Q: What does DFT-PBEsol give for Ru7Pt3 (space group No. 38) (uniaxially strained by -1.2% along [001])?
A: The V/N is 13.7 Å^3/atom.

Q: What does DFT-PBEsol give for RbMnSb (space group No. 129) ((001) biaxial strain, ε = +3%)?
A: The net magnetization is 0.00 μB per atom.

Task: estimate the PET-MAD-S 1.6 (machine-learned potential) result for Al7Mo (space group No. 200) (remark: without LO-TO splitting).
Answer: highest phonon wavenumber at q = 0 (without LO–TO splitting) 524 cm-1

Q: What does PBE+D3(BJ) give for In2AlGaSSe3 (space group P3m1) (+1.6% uniaxial strain along [1-100])?
A: The average electron effective mass is 0.13 m_e.

Task: estimate the DFT-PBE result for Ag2TaSbO6 (space group No. 148) (sheared by +3.6% between the [1-100] and [0001] axes).
Answer: theoretical band-gap energy 1.55 eV

Task: estimate the PET-OMat-S (machine-learned potential) result for NbO2 (space group No. 136) (in the VO2 lattice) (remark: doubtful: it relaxed to a cell whose proportions differ from the given one's by over 8%).
Answer: softest optical mode frequency at q = 0 (negative if unstable) -196.0 cm-1

Q: What does DFT (LDA) give for L12 Au3Ag (space group No. 221) (remark: doubtful)?
A: The N(E) within ~0.2 eV of EF is 0.253 states/eV per atom and the average Fermi velocity is 10.52 10⁵ m/s.

Task: estimate the DFT (LDA) result for TlGaPAs (space group No. 25) (uniaxially strained by +2% along [001]) (remark: without LO-TO splitting).
Answer: highest phonon wavenumber at q = 0 (without LO–TO splitting) 328 cm-1

Task: estimate the DFT-PBEsol result for In6Ga2Te7S (space group No. 38) (uniaxially strained by +2% along [100]).
Answer: elastic strain energy 2.036 meV atom⁻¹ and applied uniaxial stress (σ > 0 for tension) 1.073 GPa

Task: estimate the DFT-PBEsol result for SnTeO5 (space group No. 38) (in the SnWO5 lattice) (remark: doubtful).
Answer: N(E) within ~0.4 eV of EF 0.130 states/eV per atom

Task: estimate the rev-vdW-DF2 result for GeBi4Te7 (space group P-3m1) (+3.6% uniaxial strain along [11-20]).
Answer: average strain perpendicular to the loading direction -1.161 %

Task: estimate the DFT-PBEsol result for Cd2Sb2O7 (space group No. 12).
Answer: theoretical band-gap energy 0.43 eV